Computed values

Crystal, Space group, Functional, Heat of formation [eV per atom]
K2Y4Sn2S11, P4/ncc, r2SCAN+rVV10, -1.71
Y2Mn5B4, Fmmm, r2SCAN meta-GGA, -0.32